Calculated properties

r2SCAN meta-GGA predicts that Cl_C (site 4 of 4) in ordered Ta1.75Nb0.25C (space group P3m1, No. 156) (1 in every 16 substituted) has a lattice parameter a of 3.128 Å, a c of 19.84 Å, a ⟨dNN⟩ (dopant site, 6-fold coordination) of 2.340 Å and a relative change in mean atomic volume of 1.259 %. MVS predicts that Br substituting for O (2-fold site) in BaSi4O9 (space group P-6c2) (1 in 18) has a total magnetization of the cell of 1.003 μB and a highest spin moment of any atom of 0.203 μB. HSE06 hybrid DFT predicts that V_O^0 (site 1 of 4) in CdGe2O7Sn (space group Imma, No. 74) (44-atom host supercell) has a calculated largest energy gap near the Fermi level of 1.556 eV and a calculated ε(lowest unoccupied) − ε(highest occupied) of 1.556 eV. DFT (PBEsol) gives Ga_Zn (site 2 of 3) in Hf2ScZn9 (space group C2/m, No. 12) (1 in every 27 substituted) a N(E) within ~0.4 eV of EF of 0.621 states/eV per atom. rev-vdW-DF2 gives a 2D slab of Te2Zr (space group P63mc, No. 186) (2-layer) a calculated band-gap energy of 0.0 eV. r2SCAN meta-GGA gives a (010)-oriented surface of As6La5Y (space group C2/m, No. 12) (19.3 Å thick film) a mean nearest-neighbour (NN) spacing of 2.994 Å, a film thickness measured between the outermost atomic centers of 17.18 Å and a closest atom–atom distance of 2.908 Å. PET-OMat-S (machine-learned potential) gives CoNi3Pt (space group R3m, No. 160) (remark: without LO-TO splitting) a highest-frequency Γ mode without LO–TO splitting of 280 1/cm. r2SCAN meta-GGA gives Zr_Ta in K4NbO12Ta3 (space group Im-3m, No. 229) (1 in every 6 substituted) a lattice parameter a of 8.045 Å, a ⟨dNN⟩ (dopant site, 6-fold coordination) of 2.084 Å and a relative change in mean atomic volume of 2.324 %. MACE-MPA-0 (machine-learned potential) predicts that Ca3MgS3O (space group Amm2) has a G_Hill of 32.65 GPa, a Hill-averaged Young's modulus of 81.09 GPa, a maximum zone-centre phonon frequency ω_max of the modelled cell of 387.0 1/cm, a Poisson's ratio (Voigt–Reuss–Hill average) of 0.242, a polycrystalline longitudinal sound velocity of 6.177 km/s and a polycrystalline shear wave velocity of 3.605 km/s. HSE06 hybrid DFT gives C3GaNSi3 (space group Pm, No. 6) a calculated band-gap energy of 3.6 eV. HSE06 hybrid DFT predicts that Rb2S4SeTe (space group P1, No. 1) has a formation energy per atom of -0.5 eV per atom. MACE-MPA-0 (machine-learned potential) gives HgLaPd4 (space group F-43m, No. 216) a V/N of 19 Å³/atom.